Simulation summary

Formula  Case  Theory  Remark  Initial-state O 1s binding-energy shift (relative to its element's mean in the defect-free film) [eV]  Initial-state O 1s binding-energy shift (relative to the same atom without the defect) [eV]
InGaZnO4 in the amorphous state  O atom (bonded to 1 In, 1 Ga and 1 Zn; to 1 In, 1 Ga and 2 Zn without the defect; 2.65 Å from the defect) at interstitial H (charge -1; as a hydroxyl; nearest metals Zn at 2.6 Å, Ga at 2.7 Å, In at 2.7 Å, Zn at 2.8 Å and Ga at 2.8 Å)  DFT (r2SCAN)  not checked against measurements; a learned potential made the glass; metals trap two of the electrons, and in HSE06 such forms are almost never as stable as charge +1; without the cell's charged background, about 0.2 eV higher per unit of positive charge; with the core hole its sign may differ  -0.41  -0.35